Simulation summary

## monoclinic indium tungstate in Pm, #6
r2SCAN results
total magnetic moment per atom: 0.00 μB per atom

## tetragonal NaCuTe in P4/nmm, #129
HSE06 results
total magnetic moment per atom: 0.00 μB per atom

## triclinic W$_{3}$TeO$_{12}$ in P1, #1
r2SCAN+U results
total magnetic moment per atom: 0.00 μB per atom

## K2Na6PdGa in P4/nmm
r2SCAN results
total magnetic moment per atom: 0.00 μB per atom

## hexagonal titanium disulfide in P6$_{3}$/mmc, #194
HSE06+D3 results
total magnetic moment per atom: 0.00 μB per atom

## hexagonal lithium fluoride in P6$_{3}$/mmc, #194
r2SCAN results
total magnetic moment per atom: 0.00 μB per atom

## tetragonal K$_{2}$PtH$_{4}$ in P4/mmm, #123
PBE0 results
total magnetic moment per atom: 0.00 μB per atom

## InNb2O4F2 in I41/amd
r2SCAN results
total magnetic moment per atom: 0.11 μB per atom

## Cs2WO3(SeO3) in Pnma
HSE06 results
total magnetic moment per atom: 0.00 μB per atom

## rhombohedral Si$_{2}$AsP in R3m, #160
r2SCAN+rVV10 results
total magnetic moment per atom: 0.00 μB per atom

## chalcopyrite BeGeAs$_{2}$
r2SCAN results
total magnetic moment per atom: 0.00 μB per atom

## Ac2Sb3S2 in Cmcm
r2SCAN results
total magnetic moment per atom: 0.00 μB per atom

## monoclinic CuNi$_{4}$O$_{5}$ in C2/m, #12
r2SCAN+U+rVV10 results
total magnetic moment per atom: 0.00 μB per atom

## rhombohedral InGaTeSe in R3m, #160
r2SCAN+rVV10 results
total magnetic moment per atom: 0.00 μB per atom

## Tl2La4Ag4Te9 in C2/m
r2SCAN results
total magnetic moment per atom: 0.00 μB per atom

## hexagonal Hf$_{2}$NbHgB$_{4}$ in P$\bar{6}$m2, #187
r2SCAN results
total magnetic moment per atom: 0.00 μB per atom

## monoclinic Cs$_{2}$HgZn$_{2}$GeTe$_{6}$ in C2/c, #15
r2SCAN results
total magnetic moment per atom: 0.00 μB per atom

## orthorhombic Ca$_{5}$Al$_{2}$Sb$_{6}$ in Pbam, #55
r2SCAN results
total magnetic moment per atom: 0.00 μB per atom

## triclinic Cs$_{4}$KBaNi$_{6}$O$_{12}$ in P$\bar{1}$, #2
r2SCAN+U results
total magnetic moment per atom: 0.00 μB per atom

## triclinic MgCrV(PO$_{4}$)$_{2}$F$_{2}$ in P$\bar{1}$, #2
r2SCAN+U results
total magnetic moment per atom: 0.00 μB per atom

## monoclinic Cs$_{2}$AgIn$_{3}$Te$_{6}$ in C2/c, #15
r2SCAN+rVV10 results
total magnetic moment per atom: 0.00 μB per atom

## tetragonal MnCu in P4/nmm, #129
r2SCAN results
total magnetic moment per atom: 0.00 μB per atom

## rhombohedral Mg$_{2}$Hf$_{2}$ZrH$_{10}$ in R$\bar{3}$m, #166
r2SCAN results
total magnetic moment per atom: 0.00 μB per atom

## monoclinic Fe$_{7}$Ni$_{3}$ in C2/m, #12
r2SCAN results
total magnetic moment per atom: 2.21 μB per atom
experimental value: Fe0.7Ni0.3 (alloy, fcc, Fm-3m): saturation moment per atom = 1.16 μB (powder, 5 K, 5 μm single-crystal particles, magnetization curve extrapolation)